DFT results

monoclinic Hf8C2O (C2/m) / DFT-r2SCAN / electrons per atom (filled shells, Hf 5d): 2.9 / band centre from the Fermi level (filled shells, Hf 5d): -1.84 eV / electrons per atom (filled shells, C 2p): 3.4 / band centre from the Fermi level (filled shells, C 2p): -3.24 eV / electrons per atom (filled shells, O 2p): 4.8 / band centre from the Fermi level (filled shells, O 2p): -7.36 eV
tetragonal Zr2Si2SeS (P4mm) / DFT-r2SCAN / electrons per atom (filled shells, S 3p): 4.6 / band centre from the Fermi level (filled shells, S 3p): -4.36 eV
orthorhombic CsLiCu2Cl4 (I222) / r2SCAN+rVV10 / electrons per atom (filled shells, Cs 5p): 6.0 / band centre from the valence band top (filled shells, Cs 5p): -7.87 eV / electrons per atom (filled shells, Cu 3d): 9.8 / band centre from the valence band top (filled shells, Cu 3d): -1.23 eV / electrons per atom (filled shells, Cl 3p): 5.7 / band centre from the valence band top (filled shells, Cl 3p): -3.76 eV
tetragonal Sc2MgAu (P4/mmm) / DFT-r2SCAN / electrons per atom (filled shells, Sc 3d): 2.0 / band centre from the Fermi level (filled shells, Sc 3d): -1.62 eV / electrons per atom (filled shells, Au 5d): 9.6 / band centre from the Fermi level (filled shells, Au 5d): -5.25 eV
orthorhombic Ag5ZnGa2 (Immm) / DFT-r2SCAN / electrons per atom (filled shells, Ag 4d): 9.8 / band centre from the Fermi level (filled shells, Ag 4d): -5.29 eV / electrons per atom (filled shells, Zn 3d): 10 / band centre from the Fermi level (filled shells, Zn 3d): -7.89 eV / electrons per atom (filled shells, Ga 4s): 1.4 / band centre from the Fermi level (filled shells, Ga 4s): -6.31 eV
orthorhombic KUNbO6 (Pnma) / DFT-r2SCAN / electrons per atom (filled shells, K 3p): 6.0 / band centre from the valence band top (filled shells, K 3p): -11.28 eV / electrons per atom (filled shells, U 6d): 1.6 / band centre from the valence band top (filled shells, U 6d): -3.28 eV / electrons per atom (filled shells, U 5f): 2.5 / band centre from the valence band top (filled shells, U 5f): -1.80 eV
rhombohedral ordered AgGa0.5Al0.5 (R3m) / DFT-r2SCAN / electrons per atom (filled shells, Ag 4d): 9.8 / band centre from the Fermi level (filled shells, Ag 4d): -5.59 eV / electrons per atom (filled shells, Ga 4s): 1.3 / band centre from the Fermi level (filled shells, Ga 4s): -5.98 eV / electrons per atom (filled shells, Ga 4p): 2.2 / band centre from the Fermi level (filled shells, Ga 4p): -3.91 eV
Y2Pd2Pt4P (I4/mmm) / DFT-r2SCAN / electrons per atom (filled shells, Y 4d): 1.9 / band centre from the Fermi level (filled shells, Y 4d): -3.79 eV / electrons per atom (filled shells, Pd 4d): 9.3 / band centre from the Fermi level (filled shells, Pd 4d): -3.65 eV / electrons per atom (filled shells, Pt 5d): 9.0 / band centre from the Fermi level (filled shells, Pt 5d): -3.84 eV
monoclinic MgTi3Zn6 (P21/m) / DFT-r2SCAN / electrons per atom (filled shells, Ti 3d): 3.3 / band centre from the Fermi level (filled shells, Ti 3d): -1.56 eV / electrons per atom (filled shells, Zn 3d): 10 / band centre from the Fermi level (filled shells, Zn 3d): -7.57 eV
cordylite (NaBaCe2(CO3)4F) / r2SCAN+U / electrons per atom (filled shells, C 2p): 1.4 / band centre from the valence band top (filled shells, C 2p): -7.94 eV / electrons per atom (filled shells, O 2p): 4.7 / band centre from the valence band top (filled shells, O 2p): -5.09 eV / electrons per atom (filled shells, F 2p): 5.5 / band centre from the valence band top (filled shells, F 2p): -5.20 eV
triclinic C21H28N2O6 (P1) / r2SCAN+rVV10 / electrons per atom (filled shells, N 2p): 3.5 / band centre from the valence band top (filled shells, N 2p): -3.13 eV
tetragonal MnRuAl2 (P4/mmm) / DFT-r2SCAN / electrons per atom (filled shells, Mn 3d): 5.7 / band centre from the Fermi level (filled shells, Mn 3d): -2.89 eV / electrons per atom (filled shells, Ru 4d): 7.7 / band centre from the Fermi level (filled shells, Ru 4d): -2.73 eV / electrons per atom (filled shells, Al 3p): 2.2 / band centre from the Fermi level (filled shells, Al 3p): -4.07 eV